crystal; theory; remark; n-type barrier height [eV]; p-type barrier height [eV]
cubic SrMg (110) contact to zinc-blende ZnTe (110); r²SCAN+rVV10 with HSE06 band edges; this method failed a lab check: a barrier's change between two metals on one substrate; 0.965; 1.07
fcc Cu (110) contact to enargite Cu₃AsS₄ (010); r²SCAN+rVV10 with HSE06 band edges; this method failed a lab check: a barrier's change between two metals on one substrate; 0.482; 0.488
Cr₃Si/InGaAs₂ (110) Schottky contact; r²SCAN with HSE06 band edges; "this method failed a lab check: a barrier's change between two contacts on one III–V crystal; this method failed a lab check: a barrier's change between two nitrides or other such compounds on Si or Ge"; -0.190; 0.709
orthorhombic CaAg (111) contact to rhombohedral InGaZnO₄ (11-20); r²SCAN+rVV10 with HSE06 band edges; this method failed a lab check: a barrier's change between two metals on one substrate; -0.0506; 3.04
1L MoSSe (S side down) contacted by Nb (110); r²SCAN+rVV10 with HSE06 band edges; "the sheet didn't stay whole; this method failed a lab check: a barrier's change between two contacts, against spectra"; 0.643; 1.30
Pa-3 PdSb2(110) on F-43m ZnS(110); r²SCAN+rVV10 with HSE06 band edges; this method failed a lab check: a barrier's change between two metals on one substrate; 1.49; 1.91
face-centered cubic Ag (111) contact to orthorhombic YAlO₃ (110), coincidence cell 3; r²SCAN+rVV10 with HSE06 band edges; this method failed a lab check: a barrier's change between two metals on one substrate; 3.14; 4.21
Pnma Co2Si(100) on I4/mmm Ca2ZnN2(001); r²SCAN+rVV10 with HSE06 band edges; this method failed a lab check: a barrier's change between two metals on one substrate; 0.661; 0.938